Calculated properties

yttrium vanadium oxide (YVO₃) (P6₃cm), at 600 K / r2SCAN+U / 3rd-order/2nd-order force ratio in percent for thermal displacements with classical statistics 23 / percent 4-phonon contribution to τ⁻¹ of heat-carrying phonons 6 / percentage contribution of tunneling to thermal conductivity 15
LiSiBO₄ (I4̄), at 300 K / r²SCAN / 3rd-order/2nd-order force ratio in percent for thermal displacements with classical statistics 12 / percent 4-phonon contribution to τ⁻¹ of heat-carrying phonons 6 / percentage contribution of tunneling to thermal conductivity 1
Mn₅O₉F (P1), at 300 K / r2SCAN+U+rVV10 / 3rd-order/2nd-order force ratio in percent for thermal displacements with classical statistics 13 / percent 4-phonon contribution to τ⁻¹ of heat-carrying phonons 4 / percentage contribution of tunneling to thermal conductivity 1
silver gold selenide (AgAuSe₄) (P2/c), at 600 K / r²SCAN / 3rd-order/2nd-order force ratio in percent for thermal displacements with classical statistics 28 / percent 4-phonon contribution to τ⁻¹ of heat-carrying phonons 24 / percentage contribution of tunneling to thermal conductivity 19